Sc6Te4S (C2/m)
functional: r²SCAN+SOC
volume per atom: 25.1 Å³ per atom

WTiB₂ (#26)
functional: PET-OMAD-S (machine-learned potential)
volume per atom: 10.1 Å³ per atom

zinc-blende GaSb (F-43m), Ta substituting for Ga, 12.5% Ta
functional: TPSS
remark: doubtful: the moment doesn't fit the electron count, so bands are partly filled on this k-mesh
net spin magnetic moment per cell: 1.719 Bohr magnetons
highest spin magnetic moment among all atomic sites: 0.912 Bohr magnetons

Zr3NbC2N2 (R-3m), (11-20) surface, 4.8 Å film
functional: vdW-DF
calculated E_gap: 0.00 eV

In₄IrCu (#123)
functional: r²SCAN+D3(BJ)-ATM+SOC
calculated E_gap: 0.00 eV

IrFe₃, (100) surface slab, approximately 8 Å in thickness, {0001}-oriented in the parent hexagonal frame, cobalt in place of the outermost iron
functional: DFT (PBEsol)
remark: doubtful
work function: 5.25 eV

Pd₄Ni₂La₂B (#139)
functional: DFT (PBEsol)
volume per atom: 16.0 Å³ per atom

BaMgCu2 (R-3m), Ag substituting for Mg, 1 in 8
functional: DFT (PBEsol)
energy of substitution: -0.06 eV

Rh₄Ir₅ (#139)
functional: PBEsol+DMFT
largest lasting magnetic moment of any d shell in the paramagnetic regime: 0.075 Bohr magnetons
max. instantaneous d moment: 1.288 Bohr magnetons
effective mass enhancement: 1.070

Pt4PdCu7 (P-3m1)
functional: r²SCAN-L
electronic density of states near the Fermi level (within about 0.4 eV): 0.420 states/eV per atom

Ba2Rh3IrSn4 (P-4m2), neutral Rh vacancy (4-fold site), 30-atom cell, from the pure elements
functional: GAM
remark: doubtful: it includes the strain energy of another functional's geometry
E_f: 0.77 eV

famatinite Cu₃SbS₄, Na_Cu defect (site 1 of 2), 1 out of 12
functional: DFT (PBEsol)
energy of substitution: -0.74 eV

Pd₅Pt₂Fe₂ (#12), (100) face, slab thickness = 8.2 Å
functional: r2SCAN meta-GGA
calculated E_gap: 0.00 eV

Rh₂RuZr₃ (#164), (10-10) face, slab thickness = 8.0 Å
functional: rMS-RPBEl
electronic density of states near the Fermi level (within about 0.2 eV): 0.702 states/eV per atom

K2NiF4-type Ca2SiO4 (I4/mmm), Sb substituting for Si, 1 in 5
functional: r2SCAN meta-GGA
net spin magnetic moment per cell: 1 Bohr magnetons
highest spin magnetic moment among all atomic sites: 0.224 Bohr magnetons

NiScC₂, (100) surface slab, t ≈ 8 Å, outermost Ni atoms replaced with Co
functional: HISS
calculated E_gap: 0.00 eV